Calculations on a pair made of zirconium incorporated on the hafnium sublattice and scandium incorporated on the hafnium sublattice in hafnium oxide HfO2 (space group No. 29) (charge 0, spin 1/2, about C1 symmetry, nucleus: Hf with 7 O at 2.02 to 2.25 Å, 2.25 Å from the atom with the most spin) with HSE06 (remark: the electron may be partly the host's own; the isotropic part lacks core polarization) yield a ¹⁷⁷Hf HFC principal value A_ii (lowest in magnitude) of -13.7 MHz, a principal component of A(¹⁷⁷Hf) with the second-largest magnitude of -14.8 MHz and a principal component of A(¹⁷⁷Hf) with the largest absolute value of -16.4 MHz.